TiBr2 [P63/mmc]; r2SCAN+D4; maximum local magnetic moment: 1.13 μB; saturation magnetisation μ_0M_s: 0.00 T; energy change from FM to the most stable non-FM ordering: -80 meV per magnetic atom